Computed values

When a neutral Al vacancy in YCu3Al2 (P6/mmm) (54-atom cell, from the pure elements) is calculated with r2SCAN+SOC (remark: doubtful: it includes the strain energy of another functional's geometry), the energy of formation is 1.87 eV. We ran r2SCAN meta-GGA on a neutral Y-on-Rh antisite (YRh) in RhY2Si2 (C2/m) (supercell size: 30 atoms, reference: pure elements) and found that its energy of formation is 3.01 eV. When a neutral missing Zn atom (VZn) (site 1 of 3) in Zn3CdS3Te (Cm) (supercell size: 32 atoms, reference: pure elements) is calculated with r2SCAN meta-GGA (remark: doubtful), the energy of formation is 2.86 eV. When a neutral Ag-on-Cu antisite (AgCu) in Cu2AgPd3 (P4/mmm) (supercell size: 24 atoms, reference: pure elements) is calculated with HSE06 hybrid DFT (remark: doubtful: it includes the strain energy of another functional's geometry), the energy of formation is 0.61 eV. When the neutral Xe interstitial (Xe_{i}) in SnIn2MgO6 (R3) (supercell size: 40 atoms, reference: pure elements) is calculated with MACE-MPA-0 (machine-learned potential), the energy of formation is 8.26 eV. When a neutral As-on-Ga antisite (AsGa) (next to 2 As and 2 Sb) in Ga6PAs3Sb2 (C222) (supercell size: 24 atoms, reference: pure elements) is calculated with DFT (PBEsol) (remark: doubtful: it relaxed to a cell whose proportions differ from the given one's by over 8%), the energy of formation is 1.57 eV. We ran MACE-MPA-0 (machine-learned potential) on a neutral missing In atom (VIn) (site 6 of 6) in AlGaIn6N8 (Cm) (supercell size: 32 atoms, reference: pure elements) and found that its energy of formation is 4.88 eV. When a neutral O vacancy (4-fold site) in Sr2MgRhO6 (I4/m) (30-atom cell, from the pure elements) is calculated with r2SCAN meta-GGA (remark: not the ground state; doubtful), the energy of formation is 1.54 eV.